Crystal; Case; Theory; Remark; Result
H-terminated Si(001)-(2×1); "reaction SiH4(g) + H* → SiH3* + H2(g) (exchange with a surface group; the molecule's Si atom gives one of its own H atoms to the leaving group, and takes the surface's) at a surface Si atom, 2.36 nm² slab cell"; transition-state theory on RPBE//r2SCAN+rVV10; not checked against measurements; "log₁₀ of the rate of crossing the barrier from the gas, per free site, in s⁻¹, at p = 1 Torr and T = 400 °C -12.4; log₁₀ of the rate of crossing the barrier from the gas, per free site, in s⁻¹, at p = 1 Torr and T = 600 °C -8.2; log₁₀ of the rate of crossing the barrier from the gas, per free site, in s⁻¹, at p = 1 Torr and T = 800 °C -5.6; log₁₀ of the rate of crossing the barrier from the gas, per free site, in s⁻¹, at p = 1 Torr and T = 1000 °C -3.7"
amorphous SiO2 terminated with free OH groups at 1.4 per nm²; "etch step (*O)2SiF2 + HF(g) → (*O)SiF3 + *OH (HF breaking the Si-O back bond; once the site has reacted with 1 HF), 1.45 nm² slab cell, reaction at the Si with starting bonds of 1.58 and 1.58 Å to F and 1.59 and 1.60 Å to O, of which the 1.60 Å one is cleaved"; transition-state theory on RPBE//r2SCAN+rVV10; "r2SCAN+rVV10 missed its lab check on barriers; one patch of a glass that a learned potential made; one site of one small amorphous model; the surface is metastable, as it has a lower form"; "base-10 logarithm of the reaction rate in s⁻¹ per unoccupied site, starting from the gaseous reactant at 1 Torr and 25 °C -11.7; base-10 logarithm of the reaction rate in s⁻¹ per unoccupied site, starting from the gaseous reactant at 1 Torr and 250 °C -5.7; base-10 logarithm of the reaction rate in s⁻¹ per unoccupied site, starting from the gaseous reactant at 1 Torr and 600 °C -2.4"